First-principles data

crystal & symmetry & system & theory & remark & result \\
\hline
clean 4H-SiC(11-20) surface & - & C atom (in C2H5O; bonded to 3 H and C) of reacted EtOH (split into C2H5O (on Si) and H (on C)), 0.93 nm⁻² coverage & PBEsol ΔSCF on r2SCAN+rVV10 geometries & not checked against measurements; other products may be lower & C 1s core-level shift relative to C bonded to 3 H and C in gas-phase EtOH -0.91 eV \\
dimerized diamond(100)-(2×1) surface with a full monolayer of H, one per dimer atom & - & etch step (*C)2CH2 + H(g) → (*C)CH3 + *C• (H• breaking the C-C back bond; once the site has reacted with 1 H2), surface area of 1.01 nm² per cell & RPBE//r2SCAN+rVV10 & not checked against measurements & adsorption energy of the reactant in the initial state, negative when bound 0.08 eV; ΔE_rxn (separated reactants → product) 0.14 eV \\
CHCHCHC* on Al/Cu-terminated θ-CuAl2(101) & - & - & r2SCAN+rVV10//rev-vdW-DF2 & the same calculation in rev-vdW-DF2 missed its lab check & ΔE_form (ref. CH4(g) and H2(g)) 5.98 eV \\
(10-10) face of GaN with one F adsorbed on each topmost Ga site and one H on each topmost N site & - & etch step *NH + HI(g) → I (on 1 Ga) + *NH-H (HI splitting its H-I bond), simulation cell of 0.99 nm² & RPBE//r2SCAN+rVV10 & not checked against measurements & E_act (adsorbed reactants → TS) 2.25 eV; transition-state energy relative to the separated reactants 2.28 eV; Ea (reverse) 0.58 eV; overall activation energy (maximum energy increase from any state to any subsequent state) 2.28 eV \\
cubic rhodium (Rh) & Fm-3m & pair of substitutional titanium (replacing rhodium) and interstitial oxygen atoms, 108-atom host supercell & RPBE on rescaled r2SCAN geometries & not checked against measurements; the interaction reaches far, so further shells and periodic images may matter & Eb of the most stable configuration found (Eb > 0 for attraction) 0.797 eV \\
cubic hafnium nitride (HfN) & Fm-3m & zirconium atom occupying a hafnium lattice site (Zr_Hf) & PBEsol on r2SCAN geometries & not checked against measurements & heat of solution of zirconium (references: bulk Zr and bulk Hf) -0.16 eV \\
hexagonal ruthenium (Ru) & P6_3/mmc & random substitution of ruthenium by niobium, c = 12.0/100 per lattice site & r2SCAN on PBEsol geometries & - & approximate relative contribution of ruthenium to the PDOS at EF 90 %; approximate relative contribution of niobium to the PDOS at EF 10 % \\
gaseous cyclohexene & - & C atom (bonded to 2 H and 2 C; C-C 1.50 to 1.53 Å; one of 2 alike), single molecule in vacuum & CCSD(T) with a fixed core hole on r2SCAN+rVV10 geometries & - & XPS chemical shift of C 1s vs. C bonded to 4 H in CH4(g) -0.34 eV \\
MgZnSe2 & P-4m2 & Pt on Mg's site, an ordered alloy & r2SCAN+rVV10 with HSE06 band edges & - & zero-phonon line for hole capture in charge state -1 1.91 eV; relaxation energy E_rel (hole capture, initial charge -1) 0.73 eV; average phonon energy ⟨ħω⟩ for hole trapping at a defect of charge -1 15 meV; lower bound on the Huang–Rhys factor S for hole capture in charge state -1 47.7; classical energy barrier for hole capture by multiphonon emission at charge -1 0.47 eV; free-to-bound emission linewidth at room temperature (hole capture in charge state -1) 0.46 eV \\
cubic calcium fluoride (CaF2) & Fm-3m & interstitial fluorine (F_i), total spin moment of 0 μB in the +1 charge state and 1 μB in the 0 charge state & HISS & the spin is unsure; may be a broken-symmetry spin state; such values missed their lab check & Franck–Condon relaxation energy in charge state +1 after a vertical transition from charge state 0 1.98 eV; Franck–Condon relaxation energy in charge state 0 after a vertical transition from charge state +1 3.21 eV \\
amorphous Ga-Zn oxide (Ga:Zn = 5:1) & - & Ga atom (bonded to 4 O at 1.78 to 1.90 Å), defect-free, quenched sample 3 & r2SCAN with semicore states & such values missed their lab check; a learned potential made the glass & C_Q (e²qQ/h) of ⁷¹Ga -24.4 MHz \\
reaction PtO(Cp)* → PtO* + (Cp)* on Pt(111) & - & - & harmonic transition-state theory on RPBE//rev-vdW-DF2 & - & lg(k_rev/s⁻¹) at 300 °C, site-normalised, unit coverages 1.3 \\
amorphous ternary oxide containing gallium and zinc in a mole ratio of 1 to 1 & - & Zn atom (bonded to 4 O; 2.42 Å from the defect) at an O vacancy with one H 2.2 Å away (charge -1; as H on metal; the missing O was bonded to 1 Ga and 3 Zn; the metals nearest to the vacant site are Ga at 1.5 Å, Zn at 1.7 Å, Zn at 1.8 Å, Zn at 2.0 Å and Ga at 3.3 Å) & DFT (r2SCAN) & not checked against measurements; a learned potential made the glass; metals trap two of the electrons; without the cell's charged background, about 0.2 eV higher per unit of positive charge; with the core hole its sign may differ & Zn 1s BE shift (initial state only) vs. mean Zn BE of the defect-free film 0.23 eV; initial-state contribution to the Zn 1s binding energy shift, referenced to the same atom with no defect present -0.08 eV \\
amorphous GeO2 & - & reaction Ge-O + NH3 → Ge-NH2 + H-O of one molecule with one Ge-O bond, at one 1.77 Å bond picked as typical, with the attacked Ge bonded to 4 O, and the leaving O to 2 Ge at an angle of 113° to the bond & r2SCAN+rVV10 & barely checked against measurements; a learned potential made the glass; other bonds change too; probably about 0.2 eV too low, to judge by coupled cluster on molecules; the attacked bond doesn't fully break & saddle-point energy (isolated molecule + pristine glass taken as zero) 0.88 eV \\
wz-ZnO with Zr and compensating vacancies on 4.17% and 4.17% of the cation lattice sites, respectively & - & relaxed lattice parameters and positions (zero stress), one Zn44Zr2O48 SQS, no configurational averaging & DFT-PBEsol & the same calculation in r2SCAN+rVV10 missed its lab check; the gap is narrow, which makes responses unsure & basal-plane high-frequency permittivity ε∞,11, 3 ∥ c 4.99; high-frequency dielectric constant parallel to the c axis 5.06 \\
reaction Ni(CH2CHCH2)(Cp)* → Ni(cyclo[CCHCHCHCH])(CH2CHCH2)* + H* on Al/Ni-terminated NiAl(110) precovered with 10.7 H per nm² & - & in-plane cell area 0.94 nm² & RPBE//rev-vdW-DF2 & - & ETS − E(gas-phase reactant) 1.75 eV; transition-state energy relative to that on the clean surface, both referenced to the gas phase 0.25 eV \\